[HSE06] CaSn2Bi2 (R-3m), (0001) surface, 8.9 Å film: ionization potential = 4.0 eV
[r²SCAN] CaBiO2I (I4mm), (100) surface, 6.0 Å film: ionization potential = 4.2 eV
[r²SCAN-L] Mg2Si3O8 (C2/m), (110) surface, 14.2 Å film: ionization potential = 7.3 eV
[HSEsol] CaAl2O4 (P21/m), (010) surface, 5.7 Å film: ionization potential = 6.4 eV